scalar-relativistic PBE0 gives a neutral Rh atom interacting with a neutral Bi atom in vacuum (CM-frame energies, classical scattering off the repulsive wall of the lowest electronic state found) (remark: not checked against measurements) a σMT(E = 100 eV) of 5.75 Å², a σMT(E = 300 eV) of 3.79 Å², a σMT(E = 1000 eV) of 2.18 Å² and a σMT(E = 3000 eV) of 1.22 Å².
scalar-relativistic MP2 predicts that an isolated pair of neutral Mg and P atoms (lowest electronic state found, classical scattering by the repulsive part of the potential, by centre-of-mass energy) (remark: not checked against measurements; less sure, as one determinant describes the pair poorly) has a σMT(E = 100 eV) of 2.61 Å², a σMT(E = 300 eV) of 1.40 Å², a σMT(E = 1000 eV) of 0.637 Å² and a σMT(E = 3000 eV) of 0.250 Å².